DFT results

AM05 gives FeB-type hafnium monosilicide in Pnma, #62 ((001) in-plane biaxial strain of +1.5%) a density of states within about 0.2 eV of the Fermi energy of 0.223 states/eV per atom.

DFT (PBEsol) predicts that rock-salt germanium carbide has a mean atomic volume of 10.3 Å³/atom.

DFT-LDA gives KInBr2 in P-3m1 (remark: doubtful: it includes the strain energy of another functional's geometry) an E<sub>f</sub> of -1.32 eV/atom.

DFT (PBE) predicts that Ga<sub>2</sub>Al<sub>3</sub>Sb<sub>5</sub> in Cm, #8 ((001) in-plane biaxial strain of -4.5%) has an electron band mass of 0.14 m0.

DFT-LDA predicts that Ge<sub>2</sub>SSe in P4/mmm, #123 has an E<sub>f</sub> of -0.27 eV/atom.

AM05 predicts that Ni<sub>4</sub>Al<sub>2</sub>BiSb in Pm, #6 (ε_[001] = -1%, uniaxial) has a density of states within about 0.2 eV of the Fermi energy of 0.463 states/eV per atom, a strain energy of 0.404 meV/atom and a uniaxial stress σ (positive in tension) of -0.847 GPa.

DFT (PBE) predicts that TaMoS<sub>2</sub>Se<sub>2</sub> in P3m1, #156 ((0001) in-plane biaxial strain of -3%) has a density of states within about 0.2 eV of the Fermi energy of 0.437 states/eV per atom.

DFT (PBEsol) gives Pb<sub>3</sub>Ga<sub>5</sub> in C222, #21 an E<sub>f</sub> of 0.08 eV/atom.

MS2 gives H<sub>4</sub>NiO<sub>2</sub>BrCl in Cm, #8 a calculated VBM–CBM gap of 2.18 eV.

r2SCAN+rVV10 predicts that Ni<sub>3</sub>Ga<sub>2</sub>Sn<sub>2</sub> in Cm, #8 (+2% axial strain along [100] at fixed cross-section) has a density of states within about 0.2 eV of the Fermi energy of 0.458 states/eV per atom.

PET-OMat-S (machine-learned potential) gives Mg<sub>2</sub>ZnO<sub>3</sub> in P-3m1, #164 (ε_[0001] = -1.5%, uniaxial) a mean atomic volume of 9.7 Å³/atom.

DFT (PBE) predicts that Co<sub>2</sub>Cu in I4/mcm, #140 (at 9 GPa) has an a-axis length of 5.506 Å, a length of lattice vector c of 4.486 Å, a mass density of 8.862 g/cm^3, an average nearest-neighbour interatomic distance of 2.222 Å, a shortest Co–neighbor distance in the first coordination shell of 2.211 Å and a longest Co bond length in the first coordination shell of 2.399 Å.